{"formula": "MgIn2SiN4", "sg": "I-42m", "xc": "DFT-LDA", "remark": "doubtful: it includes the strain energy of another functional's geometry", "E_form [eV atom⁻¹]": -0.77}
{"formula": "WSe₃", "sg": "Imma", "xc": "DFT (PBEsol)", "E_form [eV atom⁻¹]": -0.08}
{"formula": "Pb₂CdSnTe₄", "sg": "R3m", "xc": "PET-MAD-S 1.6 (machine-learned potential)", "E_form [eV atom⁻¹]": -0.43}
{"formula": "Sm₂Ag₂ZnHgGa₄", "sg": "C222", "xc": "DFT (PBEsol)", "E_form [eV atom⁻¹]": -0.41}
{"formula": "MnIrCu₂", "sg": "I4/mmm", "xc": "DFT (r2SCAN)", "E_form [eV atom⁻¹]": -0.07}
{"formula": "LiZrSe₂", "sg": "P3̄m1", "xc": "PET-MAD-S 1.6 (machine-learned potential)", "E_form [eV atom⁻¹]": -1.57}
{"formula": "NbNiIrPt", "sg": "Pmmm", "xc": "MS-B86bl", "E_form [eV atom⁻¹]": -0.53}
{"formula": "Ba₃SrBi₂In₂S₁₀", "sg": "Cm", "xc": "DFT (PBEsol)", "E_form [eV atom⁻¹]": -1.31}
{"formula": "ScZrRuAu", "sg": "P4mm", "xc": "rev-vdW-DF2", "remark": "doubtful: it includes the strain energy of another functional's geometry", "E_form [eV atom⁻¹]": -0.67}
{"formula": "SnGeO₄", "sg": "Pmmm", "xc": "hybrid DFT (HSE06)", "E_form [eV atom⁻¹]": -1.60}
{"formula": "Rh₂Au₃", "sg": "I4/mmm", "xc": "DFT (PBEsol)", "E_form [eV atom⁻¹]": 0.19}
{"formula": "ZrPtCuSn", "sg": "F4̄3m", "xc": "rev-vdW-DF2", "remark": "doubtful: it includes the strain energy of another functional's geometry", "E_form [eV atom⁻¹]": -0.56}
{"formula": "CdSnPAs", "sg": "I2₁2₁2₁", "xc": "rev-vdW-DF2", "remark": "doubtful: it includes the strain energy of another functional's geometry", "E_form [eV atom⁻¹]": -0.08}
{"formula": "La₂TaNbSe₈", "sg": "C2", "xc": "PET-OMAD-S (machine-learned potential)", "E_form [eV atom⁻¹]": -1.08}
{"formula": "BaCa₂MgO", "sg": "P4/mmm", "xc": "MACE-MPA-0 (machine-learned potential)", "E_form [eV atom⁻¹]": -1.09}
{"formula": "Ba₂Ag₅SbSe₅S", "sg": "Cm", "xc": "DFT (r2SCAN)", "E_form [eV atom⁻¹]": -0.82}
{"formula": "Cu8Al", "sg": "I4/mmm", "xc": "PET-OMat-S (machine-learned potential)", "E_form [eV atom⁻¹]": -0.08}
{"formula": "Ba₂Ca₈ZnCd", "sg": "I4/mmm", "xc": "DFT (r2SCAN)", "E_form [eV atom⁻¹]": -0.07}
{"formula": "SnVS₃Se", "sg": "P3m1", "xc": "MS-PBEl", "remark": "doubtful: it includes the strain energy of another functional's geometry", "E_form [eV atom⁻¹]": -0.46}
{"formula": "LiCuAl2S4", "sg": "I-4", "xc": "PET-MAD-S 1.6 (machine-learned potential)", "E_form [eV atom⁻¹]": -1.24}
{"formula": "YPdAu₄", "sg": "F4̄3m", "xc": "PET-MAD-S 1.6 (machine-learned potential)", "E_form [eV atom⁻¹]": -0.47}
{"formula": "RbAgF2", "sg": "R-3m", "xc": "DFT (PBEsol)", "E_form [eV atom⁻¹]": -1.77}
{"formula": "BaCdPt2In", "sg": "F222", "xc": "OFR2", "E_form [eV atom⁻¹]": -0.67}
{"formula": "AgFe2IO6", "sg": "R3", "xc": "hybrid DFT (HSE06)", "E_form [eV atom⁻¹]": -0.88}